Calculated properties

HSE06 hybrid DFT run on NbNOF₆ (space group R3) finished: calculated Eg (direct) = 4.69 eV
r2SCAN meta-GGA run on CdZnSb4 (space group P41), temperature: 300 finished: lattice thermal conductivity along [001] at room temperature obtained by solving the BTE with r2SCAN force constants = 3.51 W/mK